Calculated properties

r2SCAN run on tetragonal Fe₄CoPd₂Ni (space group No. 99), (110) slab, t_film = 5.6 Å finished: work function Φ = 4.61 eV
LDA run on trigonal PtSnMoS₆ (space group No. 149), two-dimensional crystal, 2 ML (remark: doubtful: the cells may differ in a second way, such as a distortion that only some of them made, so their differences needn't come from the stated change) finished: valence band maximum below the vacuum level = 5.98 eV
r²SCAN+rVV10 run on monoclinic HfTiSe₂Te₂ (space group No. 8) finished: average DOS within approximately ±0.2 eV of the Fermi level = 0.209 states/eV per atom
HSE06 run on monoclinic Au₅Cu₄Ga₂ (space group No. 12) finished: average DOS within approximately ±0.4 eV of the Fermi level = 0.230 states/eV per atom
Stillinger-Weber (force field) run on Hg2SeTe (space group Fdd2) finished: volume per atom = 30.8 Å³ per atom
r²SCAN+D3(BJ) run on monoclinic NbSnSe₄ (space group No. 12), two-dimensional crystal, 2 ML finished: vertical distance between the top and bottom atoms = 9.203 Å, average spacing between adjacent layers = 6.055 Å
PBEsol run on rhombohedral Ca₄Ag₂InGa (space group No. 166), Ga-site Si (Si(Ga)), site fraction 1/4 finished: ΔE_sub = -0.06 eV
PBEsol run on orthorhombic Mg₃HgS₄ (space group No. 31), Mg-site Ag (Ag(Mg)) (site 2 of 2), site fraction 1/12 finished: total spin moment per cell = 1 Bohr magnetons, maximum atom-resolved spin moment = 0.200 Bohr magnetons
PBEsol run on tetragonal HfNb₂N (space group No. 129), (100) slab, t_film = 8.1 Å finished: average DOS within approximately ±0.2 eV of the Fermi level = 0.838 states/eV per atom
r²SCAN+D3(BJ)+SOC run on PtSe4 (space group P21/c), sheet, 2 layers finished: work function Φ = 5.02 eV
r2SCAN run on orthorhombic Rh₂Sb (space group No. 62), (100) slab, t_film = 11.4 Å finished: average nearest-neighbor distance ⟨d_NN⟩ = 2.599 Å, distance between the top and bottom atomic planes of the slab = 10.54 Å, minimum interatomic distance = 2.542 Å
PBEsol run on hexagonal Mn₃Ge (space group No. 194), (0001) slab, t_film = 8.2 Å finished: average DOS within approximately ±0.2 eV of the Fermi level = 1.493 states/eV per atom, spin polarization near the Fermi level = 30.79 %, maximum atom-resolved spin moment = 2.080 Bohr magnetons
LDA run on Ir2Zn2B (space group P4/mbm), (100) surface, 5.7 Å film (remark: doubtful: it includes the strain energy of another functional's geometry) finished: γ_surf = 3.05 J/m2
SevenNet-0 (machine-learned potential) run on triclinic Ag₂PdSnF₈ (space group No. 2) (remark: doubtful: it relaxed to a cell whose proportions differ from the given one's by over 8%) finished: formation energy from the elements = -1.64 eV per atom
MACE-MPA-0 (machine-learned potential) run on alpha-quartz germanium dioxide, (10-11) slab, t_film = 13.8 Å finished: γ_surf = 1.20 J/m2
r2SCAN run on hexagonal Mn₄GaC₂As (space group No. 187), (11-20) slab, t_film = 5.8 Å (remark: doubtful) finished: work function Φ = 4.49 eV
r2SCAN run on orthorhombic In₅AlP₆ (space group No. 25), In-site Hg (Hg(In)) (site 2 of 3), site fraction 1/10 finished: ΔE_sub = 1.85 eV
PBEsol run on tetragonal CoCu₈ (space group No. 139), (110) slab, t_film = 10.6 Å finished: average DOS within approximately ±0.2 eV of the Fermi level = 0.751 states/eV per atom, spin polarization near the Fermi level = -51.69 %, maximum atom-resolved spin moment = 1.197 Bohr magnetons
PBEsol run on Mg3Y3CuSi2 (space group P-62m), Lu substituting for Y, 1 in 9 finished: average DOS within approximately ±0.4 eV of the Fermi level = 0.377 states/eV per atom
r2SCAN run on hexagonal Ti₄C₂SSe (space group No. 187), S-site F (F(S)), site fraction 1/4 finished: average DOS within approximately ±0.4 eV of the Fermi level = 0.379 states/eV per atom
HSE06 run on orthorhombic CsLiCu₂Br₄ (space group No. 23), (001) slab, t_film = 13.5 Å finished: average nearest-neighbor distance ⟨d_NN⟩ = 2.491 Å, distance between the top and bottom atomic planes of the slab = 12.19 Å, minimum interatomic distance = 2.266 Å
HSE06 run on Ti2Te (space group I4/mmm), Pb substituting for Ti, 1 in 18 finished: average DOS within approximately ±0.4 eV of the Fermi level = 0.585 states/eV per atom
PBEsol run on Ta7Ir6 (space group R-3m), Zr substituting for Ta (15-fold site), 1 in 28 finished: ΔE_sub = -0.34 eV
r2SCAN run on cubic Fe₈Co₄Si₃Ge (space group No. 215) finished: average DOS within approximately ±0.4 eV of the Fermi level = 0.554 states/eV per atom, spin polarization near the Fermi level = -17.61 %, maximum atom-resolved spin moment = 2.848 Bohr magnetons, energy relative to the composition-weighted average of Fe₂CoGe and Fe₂CoSi in their F-43m forms = 3.265 meV per atom